DFT results

W4Ta3Mo9 (Pm-3m, #221) by DFT (r2SCAN) → density of states within about 0.4 eV of the Fermi level 0.423 states/eV per atom
ordered V3Te0.5Se0.5 (P3, #143), at p = 12 GPa by DFT (PBEsol) → density of states within about 0.4 eV of the Fermi level 0.577 states/eV per atom
In3AsSb2 (P-3m1, #164), P-3m1-ordered, unlike-pair fraction 17% by DFT (r2SCAN) → density of states within about 0.4 eV of the Fermi level 0.496 states/eV per atom, energy relative to the P-3m1 order with 33% unlike pairs -1.048 meV/atom
C2Cl4N3Bi (Cmcm, #63) by DFT (LDA) → density of states within about 0.4 eV of the Fermi level 0.496 states/eV per atom
CaCoNiSi2 (I-4) by DFT (LDA) → density of states within about 0.4 eV of the Fermi level 0.629 states/eV per atom, largest spin moment on one atom 0.001 μB
MnZn4Sn (R3m, #160), at the lattice parameters of MnCu4Sn by BEEF-vdW → density of states within about 0.4 eV of the Fermi level 0.607 states/eV per atom, largest spin moment on one atom 2.887 μB
ordered Hf0.75Ti0.25Fe2 (R3m, #160), +1.5% equibiaxial strain in (10-10) by mTASK (remark: doubtful) → density of states within about 0.4 eV of the Fermi level 0.463 states/eV per atom, spin polarisation near the Fermi level -6.38 %, largest spin moment on one atom 2.557 μB
NiAuCu2In8 (I4/mmm) by hybrid DFT (HSE06) (remark: doubtful) → density of states within about 0.4 eV of the Fermi level 0.326 states/eV per atom
Ni2Pd2Au3In2 (P1), Cm order by DFT (r2SCAN) → density of states within about 0.4 eV of the Fermi level 0.529 states/eV per atom
Pt2NiPdS8 (P-1) by r2SCAN+rVV10 → density of states within about 0.4 eV of the Fermi level 0.243 states/eV per atom
Ti2Co4CuRh (P4/mmm, #123), at p = 7.5 GPa by DFT (r2SCAN) (remark: doubtful) → density of states within about 0.4 eV of the Fermi level 0.493 states/eV per atom, spin polarisation near the Fermi level -75.28 %, largest spin moment on one atom 1.765 μB
Mo3Co4Ni5 (P4/mmm, #123), under uniaxial strain of -1.5% in the [110] direction by DFT (r2SCAN) → density of states within about 0.4 eV of the Fermi level 1.251 states/eV per atom, energy relative to the unstrained cell 2.409 meV/atom, uniaxial stress, positive in tension -4.713 GPa
Rh6CoNiAl8 (I4/mmm), -1.5% biaxial strain in the (001) plane by DFT (r2SCAN) → density of states within about 0.4 eV of the Fermi level 0.356 states/eV per atom, energy relative to the unstrained cell 6.730 meV/atom, mean in-plane stress, positive in tension -5.108 GPa
Ti3VSe8 (P-3m1) by rev-vdW-DF2 → density of states within about 0.4 eV of the Fermi level 0.493 states/eV per atom, spin polarisation near the Fermi level 19.79 %, largest spin moment on one atom 1.034 μB
FeCoPd4Cu10 (C2/m, #12) by DFT (r2SCAN) → density of states within about 0.4 eV of the Fermi level 0.517 states/eV per atom, spin polarisation near the Fermi level -35.33 %, largest spin moment on one atom 3.135 μB
InBSbAs (Pmm2) by r2SCAN+D4 → density of states within about 0.4 eV of the Fermi level 0.150 states/eV per atom